Computed values

| Compound | Symmetry | Case | Method | Remark | Result |
|---|---|---|---|---|---|
| AlBiO4 | No. 65 | neutral Al vacancy (V_Al), 24-atom cell | DFT (PBEsol) | - | M_tot per cell 2.969 μB; largest on-site spin moment 0.456 μB |
| AgBiSTe(100) slab | No. 129 | 9.4 Å film | r²SCAN+SOC | - | conduction band minimum below the vacuum level 4.87 eV |
| BaSrSi | F-43m | neutral Ba vacancy, 24-atom cell | r2SCAN meta-GGA | doubtful: the moment doesn't fit the electron count, so bands are partly filled on this k-mesh | M_tot per cell 0.667 μB; largest on-site spin moment 0.066 μB |
| Zr2N2O | I4/mmm | - | DFT (PBEsol) | - | Voigt–Reuss–Hill shear modulus 38.62 GPa; VRH-averaged elastic modulus E 107.1 GPa; C11 188.9 GPa; C12 132.6 GPa; C13 127.7 GPa |
| alpha-Sn | Fd-3m | (311) surface, 5.9 Å film, hydrogen-capped | PBEsol+D3(BJ) | - | conduction band minimum below the vacuum level 3.71 eV |
| Hf4ZrC4N | No. 160 | neutral native N interstitial (N_i), 40-atom cell | DFT (PBEsol) | - | mean density of states in a window of roughly ±0.4 eV centred on EF 0.158 states/eV per atom |
| Ra2TeH2 | I4/mmm | - | PET-MAD-S 1.6 (machine-learned potential) | - | atomic volume 30.8 Å3/atom |
| MgAgCl3(10-11) slab | No. 148 | 10.7 Å film | r2SCAN meta-GGA | - | E_surf 0.32 J m⁻² |
| Cr | No. 223 | - | optB86b-vdW | - | mean density of states in a window of roughly ±0.2 eV centred on EF 0.676 states/eV per atom |
| NbRhCuIn(110) slab | No. 216 | 8.9 Å film | vdW-DF3-opt2 | - | computed VBM–CBM gap 0.00 eV |
| LuCoO3 perovskite(100) slab | No. 62 | 8.1 Å film | r2SCAN meta-GGA | - | average distance from each atom to its closest neighbor 1.933 Å; separation of the film's two opposite outermost atomic planes 7.258 Å; separation of the closest pair of atoms 1.828 Å |
| SrAu3 | R-3m | - | HSE06 hybrid DFT | doubtful: it includes the strain energy of another functional's geometry | ΔHf -0.50 eV per atom |